crystal; case; theory; remark; smallest pseudocubic lattice constant [Å]; intermediate pseudocubic lattice constant [Å]; long-axis lattice parameter of the pseudocubic cell [Å]
antipolar orthorhombic (Pbca) HfO2 with La on 6.25% of the cation sites and compensating vacancies on 1.56% of the O sites; clamped to the polar phase's (001) plane at -2% biaxial strain, in its own lowest orientation, one quasi-random Hf30La2O63 cell; PBEsol; not checked against measurements; 4.943; 5.154; 5.258
antipolar orthorhombic (Pbca) ZrO2 with Si on 6.25% of the cation sites and Sn on 6.25% of the cation sites; stress-free, one quasi-random Zr28Si2Sn2O64 cell; LDA; not checked against measurements; 4.963; 5.029; 5.173
polar orthorhombic (Pca21) Hf0.5Zr0.5O2 with Sn on 6.25% of the cation sites; clamped to the polar phase's (111) plane at -2% biaxial strain, in its own lowest orientation, one quasi-random Hf15Zr15Sn2O64 cell; r2SCAN; not checked against measurements; 5.020; 5.037; 5.224
antipolar orthorhombic (Pbca) ZrO2 with S on 3.12% of the anion sites; no external stress, supercell composition Zr32O62S2; LDA; not checked against measurements; 5.012; 5.052; 5.252
P42/nmc tetragonal Hf0.5Zr0.5O2 containing 12.5% scandium and 6.25% molybdenum on the metal sites; stress-free, Hf13Zr13Sc4Mo2O64 SQS supercell, one configuration; LDA; not checked against measurements; 5.009; 5.028; 5.095
Y,Gd-codoped m-ZrO2 (P21/c), 3.12% Y and 3.12% Gd per cation site, compensating V_O on 1.56% of O sites; stress-free, Zr30YGdO63 SQS supercell, one configuration; HSE06; not checked against measurements; 5.184; 5.208; 5.346
antipolar Pbca phase of Hf0.5Zr0.5O2 with Sr substituted on 3.12% of the cation sites and 1.56% of the O sites vacant for charge compensation; on a (111) polar-phase template at 0% epitaxial strain, in its own energetically favored orientation, one Zr16Hf15SrO63 quasirandom configuration; PBEsol; not checked against measurements; 5.026; 5.087; 5.250
antipolar Pbca-HfO2 with 3.12% of the host cations replaced by barium and 6.25% by niobium; stress-free, Hf29Nb2BaO64 SQS supercell, one configuration; LDA; not checked against measurements; 4.965; 5.020; 5.191
antipolar orthorhombic (Pbca) Hf0.5Zr0.5O2 with Se on 3.12% of the anion sites; stress-free, Hf16Zr16O62Se2 SQS supercell, one configuration; r2SCAN+rVV10; not checked against measurements; 5.063; 5.094; 5.282
Ga-doped tetragonal (P42/nmc) Hf0.25Zr0.75O2 with Ga on 12.5% of cation sites and compensating vacancies on 3.12% of O sites; stress-free, Zr21Hf7Ga4O62 SQS supercell, one configuration; HSE06; "not checked against measurements; the tetragonal cell is distorted, and is tetragonal only on average"; 5.059; 5.083; 5.155
O-deficient, Sc-doped monoclinic Hf0.25Zr0.75O2 (P21/c), 12.5% of cation sites holding Sc and 3.12% of O sites empty for charge neutrality; stress-free, Zr21Hf7Sc4O62 SQS supercell, one configuration; r2SCAN; not checked against measurements; 5.159; 5.192; 5.314
P42/nmc tetragonal HfO2 containing 6.25% barium and 12.5% tantalum on the metal sites; stress-free, Hf26Ta4Ba2O64 SQS supercell, one configuration; HSE06; "not checked against measurements; the tetragonal cell is distorted, and is tetragonal only on average"; 5.119; 5.150; 5.227
m-Hf0.5Zr0.5O2 (space group P21/c) with substitutional Al at 6.25% of cation sites and Cl at 3.12% of anion sites; stress-free, Hf15Zr15Al2O62Cl2 SQS supercell, one configuration; r2SCAN+rVV10; not checked against measurements; 5.136; 5.152; 5.365
yttrium-doped ZrO2 in the polar Pca2_1 phase, Y on 12.5% of cation sites with compensating V_O on 3.12% of O sites; on a (001) polar-phase template at 0% epitaxial strain, in its own energetically favored orientation, one Zr28Y4O62 quasirandom configuration; PBEsol; not checked against measurements; 5.090; 5.140; 5.268
antipolar orthorhombic (Pbca) ZrO2 with V on 3.12% of the cation sites and N on 1.56% of the anion sites; stress-free, one quasi-random Zr31VO63N cell; r2SCAN+rVV10; not checked against measurements; 5.021; 5.076; 5.253
antipolar Pbca phase of ZrO2 with Ga substituted on 6.25% of the cation sites and 1.56% of the O sites vacant for charge compensation; on a (001) polar-phase template at -2% epitaxial strain, in its own energetically favored orientation, one Zr30Ga2O63 quasirandom configuration; PBEsol; not checked against measurements; 4.940; 5.142; 5.236
non-polar orthorhombic (Pbcn) HfO2 with Ca on 6.25% of the cation sites and W on 6.25% of the cation sites; stress-free, one quasi-random Hf28Ca2W2O64 cell; r2SCAN; not checked against measurements; 4.909; 5.233; 5.759
non-polar orthorhombic (Pbcn) HfO2 with Se on 1.56% of the anion sites; no external stress, supercell composition Hf32O63Se; r2SCAN+rVV10; not checked against measurements; 4.927; 5.218; 5.727
antipolar Pbca phase of HfO2 with Sc substituted on 6.25% of the cation sites and 1.56% of the O sites vacant for charge compensation; on a (111) polar-phase template at +2% epitaxial strain, in its own energetically favored orientation, one Hf30Sc2O63 quasirandom configuration; r2SCAN; not checked against measurements; 5.063; 5.104; 5.281
antipolar orthorhombic (Pbca) ZrO2 with Er on 6.25% of the cation sites and compensating vacancies on 1.56% of the O sites; clamped to the polar phase's (111) plane at 0% biaxial strain, in its own lowest orientation, one quasi-random Zr30Er2O63 cell; PBEsol; not checked against measurements; 5.042; 5.102; 5.257
polar orthorhombic (Pca21) HfO2 with Gd on 6.25% of the cation sites and compensating vacancies on 1.56% of the O sites; clamped to the polar phase's (001) plane at 0% biaxial strain, in its own lowest orientation, one quasi-random Hf30Gd2O63 cell; LDA; not checked against measurements; 4.996; 5.029; 5.199
tetragonal (P42/nmc) ZrO2 with Sn on 6.25% of the cation sites; clamped to the polar phase's (111) plane at +2% biaxial strain, in its own lowest orientation, one quasi-random Zr30Sn2O64 cell; r2SCAN; "not checked against measurements; the tetragonal cell is distorted, and is tetragonal only on average"; 5.123; 5.124; 5.282
zinc-doped ZrO2 in the polar Pca2_1 phase, Zn on 3.12% of cation sites with compensating V_O on 1.56% of O sites; on a (001) polar-phase template at -2% epitaxial strain, in its own energetically favored orientation, one Zr31ZnO63 quasirandom configuration; PBEsol; not checked against measurements; 4.948; 5.146; 5.273
Y-doped Pbcn HfO2 (6.25 cat.% Y) with compensating O vacancies on 1.56% of O sites; on a (001) polar-phase template at -3% epitaxial strain, in its own energetically favored orientation, one Hf30Y2O63 quasirandom configuration; r2SCAN+rVV10; not checked against measurements; 4.883; 5.087; 5.757
orthorhombic HfO2 (Pbcn, nonpolar) doped with 12.5 cation% Gd and 6.25 anion% F; stress-free, Hf28Gd4O60F4 SQS supercell, one configuration; PBEsol; not checked against measurements; 5.018; 5.192; 5.587
lanthanum-doped ZrO2 in the polar Pca2_1 phase, La on 12.5% of cation sites with compensating V_O on 3.12% of O sites; on a (001) polar-phase template at +2% epitaxial strain, in its own energetically favored orientation, one Zr28La4O62 quasirandom configuration; r2SCAN; "not checked against measurements; the best-oriented polar phase is strongly distorted"; 5.106; 5.253; 5.401